Calculated properties

HSE06 on r²SCAN geometries gives a single Ni interstitial in amorphous sp² BN (mean over cells' lowest sites) (remark: not checked against measurements; the glass is a bond-switching model) a transition level above valence band (+2/+1) of 0.69 eV and a transition level above valence band (+1/0) of 2.09 eV.
DD-RSH-CAM gives interstitial Cl in tetragonal PbTiO3 in P4mm (remark: a lower state may be missing; the guest may have taken a host atom's site; this method missed its lab check) a transition level above valence band (+3/+1) of 0.34 eV.
HISS predicts that Sn on Zn's site next to interstitial H in wurtzite ZnO in P63mc (net spin 0 μB at charge +3 and 1 μB at charge +2, in a metastable form at charge +3) (remark: one charge is never the lowest (negative U); the pair isn't bound at some charges; this method missed its lab check) has a transition level above valence band (+3/+2) of 2.28 eV and a transition level below conduction band (+3/+2) of 1.18 eV.
DD-r²SCAN gives Zr replacing Ga in Ga1 P1 (in its lowest form at each charge) (remark: not checked against measurements) a transition level above valence band (0/-1) of 1.94 eV, a pressure coefficient of the transition level's height above the valence band (0/-1) of -3 meV/GPa and a pressure coefficient of the transition level's depth below the conduction band (0/-1) of -15 meV/GPa.
DFT-r2SCAN predicts that an interstitial Ga atom in a-SiO$_{2}$ with an OH:Si ratio of 1:6 (mean over cells' lowest sites) (remark: not checked against measurements; the glass is a bond-switching model) has a transition level above valence band (+3/+1) of 0.57 eV and a transition level above valence band (+1/0) of 4.33 eV.
HSE06 on r²SCAN geometries gives a single Al interstitial in amorphous sp² BN (mean over cells' lowest sites) (remark: not checked against measurements; the glass is a bond-switching model; charge or spin leaves the guest in some cells; an electronic state is unsure; a charge between them is left out, as it didn't stay on the guest; inside a band) a transition level above valence band (+3/+1) of -0.22 eV.
DFT-HSE06 gives a B interstitial defect in ordered In$_{0.5}$Al$_{0.5}$P in #115 (remark: a lower state may be missing; this method missed its lab check) a transition level above valence band (+3/+1) of 0.45 eV and a transition level below conduction band (+3/+1) of 1.82 eV.
HISS gives N replacing O in ordered Hf$_{0.5}$Zr$_{0.5}$O$_{2}$ in #7 (on the O site with 1 Hf + 2 Zr neighbours at a mean 2.11 Å, net spin 0 μB at charge +3 and 1 μB at charge +2, in a metastable form at charge +2) (remark: it has rearranged away from the named sites; this method missed its lab check) a transition level above valence band (+3/+2) of 2.21 eV and a transition level below conduction band (+3/+2) of 4.29 eV.
DFT-r2SCAN gives a N interstitial defect adjacent to Nb replacing Hf in baddeleyite-type HfO$_{2}$ (in its lowest form at each charge) (remark: not checked against measurements) a transition level above valence band (+2/0) of 1.44 eV, a pressure coefficient of the transition level's height above the valence band (+2/0) of 17 meV/GPa and a pressure coefficient of the transition level's depth below the conduction band (+2/0) of -12 meV/GPa.
DFT-HSE06 gives C on O's site next to a vacancy of O in α-Al2O3 in R-3c (net spin 1 μB at charge -1 and 0 μB at charge -2, in a metastable form at charge -1) a transition level above valence band (-1/-2) of 4.83 eV and a transition level below conduction band (-1/-2) of 3.28 eV.
r²SCAN with HSE06 band edges predicts that interstitial Pt in wurtzite BeO in P63mc (remark: a lower state may be missing; spin-orbit coupling matters here, and is left out; less sure for a partly filled d or f shell; the host's gap may be too narrow) has a transition level above valence band (+1/0) of 3.60 eV, a transition level below conduction band (+1/0) of 5.97 eV, a transition level above valence band (0/-2) of 6.86 eV and a transition level below conduction band (0/-2) of 2.71 eV.
DFT-HSE06 predicts that a Cr interstitial defect in galena (PbS) (remark: a lower state may be missing; spin-orbit coupling matters here, and is left out; less sure for a partly filled d or f shell; this method missed its lab check) has a transition level above valence band (+2/+1) of 0.39 eV and a transition level below conduction band (+2/+1) of 0.42 eV.
DD-r²SCAN gives Co replacing La in A-type La$_{2}$O$_{3}$ (net spin 3 μB at charge -1 and 2 μB at charge -2, in a metastable form at charge -2) (remark: it has rearranged away from the named sites) a transition level above valence band (-1/-2) of 4.84 eV and a transition level below conduction band (-1/-2) of 1.20 eV.
DD-r²SCAN gives a La monovacancy in rhombohedral LaAlO$_{3}$ (net spin 5 μB at charge +2 and 4 μB at charge +1) a transition level above valence band (+2/+1) of 0.69 eV and a transition level below conduction band (+2/+1) of 5.56 eV.
DFT-HSE06 gives Cu on Zn's site in Zn4SeS3 in P-43m (an ordered alloy) (remark: less sure for a partly filled d or f shell; the host's gap may be too narrow; this method missed its lab check) a transition level above valence band (0/-1) of 0.96 eV and a transition level below conduction band (0/-1) of 2.07 eV.
HISS gives a C interstitial adjacent to Sc replacing Si in 4H-SiC in #186 (on the quasi-cubic site of Si, net spin 1 μB at charge 0 and 0 μB at charge -1, in a metastable form at charge -1) (remark: this method missed its lab check) a transition level above valence band (0/-1) of 2.36 eV and a transition level below conduction band (0/-1) of 1.32 eV.
DFT-HSE06 gives Au replacing Al in ordered AlSb$_{0.5}$As$_{0.5}$ in #115 (an ordered alloy) (remark: spin-orbit coupling matters here, and is left out; less sure for a partly filled d or f shell; a charge may not be stable) a transition level above valence band (-1/-2) of 1.10 eV and a transition level below conduction band (-1/-2) of 0.24 eV.
r²SCAN with HSE06 band edges predicts that interstitial Au in α-AlF3 in R-3c (remark: a lower state may be missing; spin-orbit coupling matters here, and is left out; less sure for a partly filled d or f shell; a charge may not be stable; the host's gap may be too narrow; the guest may have taken a host atom's site) has a transition level above valence band (0/-1) of 7.24 eV and a transition level below conduction band (0/-1) of 3.28 eV.
r²SCAN with HSE06 band edges + a hydrogenic model with r²SCAN's band mass predicts that Al replacing Sr in Aurivillius-phase SrBi$_{2}$Ta$_{2}$O$_{9}$ in #36 (remark: the host's gap is unsure; this method missed its lab check) has a transition level above valence band (+1/0) of 3.77 eV and a transition level below conduction band (+1/0) of 0.00 eV.
DFT-r2SCAN gives Mo interstitial in a-Y$_{2}$O$_{3}$ (mean over cells' lowest sites) (remark: not checked against measurements; a learned potential made the glass; an electronic state is unsure) a transition level above valence band (+3/+2) of 2.81 eV and a transition level above valence band (+2/+1) of 2.95 eV.
HISS gives an Al monovacancy adjacent to Zn replacing Al in Al1 N1 (net spin 3 μB at charge +1 and 2 μB at charge 0) (remark: the same atoms are lower as another defect; the spin is unsure; may be a broken-symmetry spin state; this method missed its lab check) a transition level above valence band (+1/0) of 0.94 eV and a transition level below conduction band (+1/0) of 5.68 eV.
r²SCAN with HSE06 band edges predicts that Rh replacing Zr in zircon-type ZrSiO$_{4}$ (remark: less sure for a partly filled d or f shell; the host's gap may be too narrow) has a transition level above valence band (+2/+1) of 0.64 eV, a transition level below conduction band (+2/+1) of 5.81 eV, a transition level above valence band (+1/0) of 1.11 eV, a transition level below conduction band (+1/0) of 5.34 eV, a transition level above valence band (0/-1) of 2.04 eV and a transition level below conduction band (0/-1) of 4.41 eV.
DFT-HSE06 gives Zn replacing Ga adjacent to Be replacing Ga in beta-Ga$_{2}$O$_{3}$ in #12 (in its lowest form at each charge) (remark: the pair may not be bound; its two charges lie on unlike sites or axes; not checked against measurements) a transition level above valence band (-1/-2) of 1.82 eV, a pressure coefficient of the transition level's height above the valence band (-1/-2) of 6 meV/GPa and a pressure coefficient of the transition level's depth below the conduction band (-1/-2) of 41 meV/GPa.
r²SCAN with HSE06 band edges gives Si on Al's site in InAl3As4 in P-43m (an ordered alloy) (remark: this method missed its lab check) a transition level above valence band (+1/-1) of 2.02 eV and a transition level below conduction band (+1/-1) of 0.13 eV.
PBEsol on r²SCAN geometries predicts that Mo interstitial in a-AlN (mean over cells' lowest sites) (remark: not checked against measurements; a learned potential made the glass; charge or spin leaves the guest in some cells) has a transition level above valence band (+1/0) of 1.65 eV.
HISS predicts that Zr on Si's site next to interstitial H in α-quartz SiO2 in P3221 (net spin 0 μB at charge +1 and 1 μB at charge 0) (remark: one charge is never the lowest (negative U); this method missed its lab check) has a transition level above valence band (+1/0) of 6.30 eV and a transition level below conduction band (+1/0) of 2.68 eV.
r²SCAN+rVV10 gives Ni on P's site in free-standing monolayer phosphorene (remark: such values missed their lab check) a transition level above valence band (0/-1) of 0.63 eV, a transition level below conduction band (0/-1) of 0.40 eV and a transition level relative to the vacuum level (0/-1) of -4.57 eV.
DFT-HSE06 gives Si replacing one Ge atom in isolated 1L puckered GeS (remark: one charge is never the lowest in HSE06 (negative U); an unsure charge correction; such values missed their lab check) a transition level above valence band (-1/-2) of 2.54 eV, a transition level below conduction band (-1/-2) of -0.08 eV and a transition level relative to the vacuum level (-1/-2) of -3.05 eV.
G₀W₀@r²SCAN + r²SCAN+rVV10 relaxation energies predicts that Ru replacing Ge in ordered GeSe$_{0.75}$S$_{0.25}$ in #2 (an ordered alloy, on the 2i site with 1 S + 2 Se neighbours at a mean 2.53 Å) (remark: less sure for a partly filled d or f shell; a charge may not be stable; not converged with the cell's size; not checked against measurements) has a transition level above valence band (0/-1) of 1.15 eV and a transition level above valence band (-1/-2) of 1.26 eV.
HISS gives P replacing Se in Se1 Zn1 (net spin 1 μB at charge 0 and 0 μB at charge -1) (remark: this method missed its lab check) a transition level above valence band (0/-1) of 0.53 eV and a transition level below conduction band (0/-1) of 2.33 eV. As measured, Se1 Zn1 (F-43m) has a defect level above the valence band of 85 meV, or 0.085 eV (for P, acceptor, shallower of two levels, approximate value) and a defect level above the valence band of 600 meV (for P, acceptor).
DFT-HSE06 predicts that vanadium replacing Ga in ordered Ga$_{0.75}$Al$_{0.25}$P in #215 (an ordered alloy) (remark: less sure for a partly filled d or f shell; this method missed its lab check) has a transition level above valence band (0/-1) of 1.68 eV and a transition level below conduction band (0/-1) of 0.60 eV.
r²SCAN+rVV10 with HSE06 band edges predicts that a Mn interstitial defect in t-Te (remark: an unsure finite-size correction; a lower state may be missing; spin-orbit coupling matters here, and is left out; less sure for a partly filled d or f shell; this method missed its lab check) has a transition level above valence band (+2/+1) of 0.38 eV and a transition level below conduction band (+2/+1) of 0.23 eV.